First-principles data

| Formula | Case | Method | Remark | Minimum segregation energy over all sites, referenced to an interstitial site in bulk NiSi2 (negative = attractive) [eV] |
|---|---|---|---|---|
| interstitial B at the coincidence interface of Si-terminated NiSi2(111) with Ti-terminated TiN(111) | one impurity atom per 0.88 nm², near-coincidence match of 7:12 surface cells, in-plane rotation 10.9°, misfit accommodated by straining TiN -2.8% and -2.8% | DFT (PBEsol) | not checked against measurements; an idealized interface, with no sites tried inside the TiN | -3.22 |
| interstitial fluorine at the Σ = 11 (113)[1-10] symmetrical tilt grain boundary in fluorite-type NiSi2 | one segregated atom for every 0.72 nm² of boundary | RPBE | not checked against measurements | -2.15 |